Calculated properties

| compound | symmetry | functional | remark | result |
|---|---|---|---|---|
| orthorhombic KGa | Pnma | r²SCAN | - | spectral extent of optical hyperbolicity 0.82 eV; average interband ε₂ between 800 and 2500 nm 4.2 |
| hexagonal CaLa5In3 | P-62m | r²SCAN | - | nearest-neighbour La–La distance 3.19 Å; d_NN(La–In) 3.26 Å; nearest-neighbour Ca–Ca distance 3.48 Å |
| cubic ScCu3 | Pm-3n | r²SCAN | - | Sc-3d N(E_F) per eV per Sc atom 0.035; Cu-3d N(E_F) per eV per Cu atom 0.009 |
| SrPd3Pt2 | P6/mmm | r²SCAN | - | electron occupation of the 4d subshell per palladium atom 9.3; Pd 4d-band center vs. E_F (occupied states) -2.68 eV; electron occupation of the 5d subshell per platinum atom 9.1; Pt 5d-band center vs. E_F (occupied states) -2.53 eV |
| monoclinic YSc5 | Cm | r²SCAN | - | average net Bader charge per Sc atom 0.06 e |
| orthorhombic CaPdZn2Ge | Imm2 | r²SCAN | - | ε_2 at 0.5 eV excluding the intraband (Drude) term 55; ε_2 at 0.75 eV excluding the intraband (Drude) term 26; ε_2 at 1 eV excluding the intraband (Drude) term 24; ε_2 at 1.25 eV excluding the intraband (Drude) term 19; ε_2 at 1.5 eV excluding the intraband (Drude) term 16; ε_2 at 2 eV excluding the intraband (Drude) term 12 |
| orthorhombic SrPtGeSi | Cmcm | r²SCAN | - | ε_2 at 0.5 eV excluding the intraband (Drude) term 42; ε_2 at 0.75 eV excluding the intraband (Drude) term 23; ε_2 at 1 eV excluding the intraband (Drude) term 23; ε_2 at 1.25 eV excluding the intraband (Drude) term 15; ε_2 at 1.5 eV excluding the intraband (Drude) term 15; ε_2 at 2 eV excluding the intraband (Drude) term 9.8 |
| Rb3Li2AuF9 | P-3m1 | r²SCAN | - | ΔH_f -2.44 eV/atom |
| rhombohedral ordered W0.875Mo0.125 | R-3m | r²SCAN | - | CIELAB lightness L* 80; colour parameter a* -2; CIE b* 3; CIELAB chroma C* 4 |
| monoclinic C16H19NO4 | P21 | r2SCAN+rVV10 | - | d_NN(H–O) 0.99 Å; d_NN(C–H) 1.08 Å; d_NN(C–O) 1.22 Å; d_NN(C–N) 1.29 Å; nearest-neighbour C–C distance 1.35 Å |
| hexagonal Ca3AuIn3Sn2 | P-62m | r²SCAN | - | dip position in the reflection spectrum 450 nm; reflectance at the dip minimum 53 % |
| monoclinic C2H10Co2F4N2O6P2 | C2/c | r2SCAN+rVV10 | - | effective mass of electrons at an angle of 19° to [101] 23 m_e |
| monoclinic TeO2 | C2/c | r2SCAN with spin–orbit coupling | - | spin-orbit-induced spin splitting in the valence band 0.00 meV; spin-splitting parameter α of the valence band 0.00 eV Å; spin-splitting energy ΔE (CB) 0.00 meV; SOC-induced spin-splitting parameter α (conduction band) 0.00 eV Å |
| rhombohedral Rb2K2CdAs2 | R-3m | r2SCAN+rVV10 | - | hole effective mass m_h* in the (001) plane 2.3 m_e; c-axis hole effective mass 3.8 m_e |
| weberite Na2NiCrF7 | - | r2SCAN+U | - | rate of change of the band gap with pressure 22.2 meV/GPa; computed derivative of the band gap with respect to ln V -1.49 eV; computed V(∂E_g^dir/∂V) -1.78 eV; fractional change in magnetic moment per fractional change in volume 0.02; bulk modulus of elasticity 67.3 GPa |
| hexagonal NbNiAu | P-6m2 | r²SCAN | - | ε_2 at 3 eV excluding the intraband (Drude) term 20; ε_2 at 5 eV excluding the intraband (Drude) term 5.6 |
| half-Heusler TiIrAs | F-43m | r²SCAN | - | electron density-of-states effective mass 0.52 m_e; N_C (300 K) 9.3e+18 cm⁻³; energy separation between the two lowest conduction bands 0.71 eV; m_h* 0.76 m_e; valence band DOS mass 2.7 m_e; hole effective density of states (Nv) at 300 K 1.1e+20 cm⁻³ |
| orthorhombic BaAu2In | Pnma | r²SCAN | - | optical absorption per unit volume of a small spherical particle in water between 400 and 700 nm 22 μm²/μm³; optical absorption per unit volume of a small spherical particle in water between 700 and 1350 nm 6.0 μm²/μm³ |
| hexagonal TiWIr6 | P-6m2 | r²SCAN | - | bare Drude plasma energy 4.83 eV; minimum Drude plasma frequency over polarization directions 4.45 eV; lowest plasmon excitation energy 13.49 eV; opaque-surface solar absorptance α_sol 40 %; fraction of daylight transmitted by a 10-nm-thick film 10 %; spectral extent of optical hyperbolicity 0.00 eV |
| hexagonal BaFe2H6 | P6/mmm | r²SCAN | - | dip position in the reflection spectrum 440 nm; reflectance at the dip minimum 19 % |
| trigonal LaIn2Ge2 | P-3m1 | r²SCAN | - | ε_2 at 0.5 eV excluding the intraband (Drude) term 27; ε_2 at 0.75 eV excluding the intraband (Drude) term 24; ε_2 at 1 eV excluding the intraband (Drude) term 26; ε_2 at 1.25 eV excluding the intraband (Drude) term 31; ε_2 at 1.5 eV excluding the intraband (Drude) term 27; ε_2 at 2 eV excluding the intraband (Drude) term 21 |
| K2SrI2Cl2 | I4/mmm | r2SCAN with spin–orbit coupling | - | r2SCAN band gap with spin-orbit coupling 4.11 eV |
| LiSbS2 | C2/c | r²SCAN | - | energy separation ΔE to the next valence band 0.93 eV |
| monoclinic Rh2TeSCl2 | Cm | r2SCAN+rVV10 | - | in-plane electron mass 0.51 m_e; electron density-of-states effective mass 0.97 m_e; N_C (300 K) 2.4e+19 cm⁻³; energy separation between the two lowest conduction bands 0.45 eV; m_h* 1.8 m_e; in-plane m_h* 2.1 m_e |
| LiRaLaTeO6 | F-43m | r²SCAN | - | O quadrupolar coupling constant C_Q (absolute value) 5.55 MHz; position of the highest-frequency peak in the oxygen NQR spectrum 1.54 MHz |
| trigonal Sc6Sn2O | P-3m1 | r²SCAN | metallic, and in good metals electrons carry most of the heat | electronic part of the thermal conductivity at 300 K derived from the electrical resistivity via the W–F law 10 W/m-K; bulk modulus divided by modulus of rigidity 1.73; speed of sound (longitudinal) 5.58 km/s; shear sound velocity 3.19 km/s; mean sound velocity v_m 3.54 km/s; Debye temperature T_D 389 K; κ_L,min 0.91 W/m-K |
| orthorhombic NbAuGaAl | Pmmm | r²SCAN | - | CIELAB lightness L* 74; colour parameter a* -1; CIE b* 2; CIELAB chroma C* 2 |
| K3Ba2PaO6 | C2/m | r2SCAN shifted to the HSE06 gap | - | E_onset (direct absorption, α = 1/μm) 5.05 eV; computed energy difference ΔE (absorption onset minus band gap) 0.17 eV; E_onset (direct absorption, α = 10/μm) 5.76 eV; direct contribution to the absorption coefficient at 589 nm 0.00 per μm; ideal solar cell efficiency for a 0.5 μm thick absorber with direct absorption only 0.0 % |
| K3Sr2SbO6 | C2/m | r²SCAN | - | CBM effective mass 0.44 m_e |
| tetragonal Mn2FeNi | P4mm | r²SCAN | - | ε_2 at 3 eV excluding the intraband (Drude) term 14; ε_2 at 5 eV excluding the intraband (Drude) term 6.4 |
| orthorhombic RbGdNiO3 | Cmcm | r2SCAN+U | - | energy offset ΔE to the next same-spin valence band 0.04 eV |
| orthorhombic Ba2Sn3Sb6 | Pnma | HSE | - | computed E_g 0.30 eV |